Within HSEsol+SOC, AgVF6 [C2/m] is found to have a computed band gap of 2.07 eV.
Within r²SCAN, a substitutional Hf impurity at the vanadium site in TaV2Ge6 [C222] (on 1 of 8 sublattice sites) is found to have a lattice constant a of 4.893 Å, a lattice constant b of 8.428 Å, a lattice constant c of 6.662 Å, a mean distance from the doped site to its 10 nearest neighbours of 2.795 Å and a change in volume per atom of 1.692 %.
Within r2SCAN+D3(BJ), a neutral native Se interstitial in Ga8Te3SeS4 [P1] (32-atom cell, μi = μi(pure element)) (remark: doubtful: it includes the strain energy of another functional's geometry) is found to have a defect formation energy of 1.43 eV.
A neutral Pd vacancy (site 1 of 2) in Ti2WPd3Ge3 [Amm2] (36 atoms/cell) was studied in HISS, where its density of states within about 0.4 eV of the Fermi level equals 0.437 states/eV per atom.
A neutral Ga vacancy in BaGa [I4/mmm] (64 atoms/cell) was studied in r²SCAN (remark: doubtful: the cells may differ in a second way, such as a distortion that only some of them made, so their differences needn't come from the stated change), where its largest shift of a host atom equals 0.246 Å.
Within HSE, Pd2NiF8 [C2/m] (remark: not the ground state) is found to have a density of states within about 0.4 eV of the Fermi level of 0.137 states/eV per atom, a spin polarisation near the Fermi level of 9.00 % and a largest spin moment on one atom of 1.759 μB.
Within GGA-PBEsol, Mo4CP [I422] is found to have a volume of 12.7 Å³/atom.
CuNiZn2Si [P2/m] was studied in r2SCAN+rVV10, where its volume equals 13.1 Å³/atom.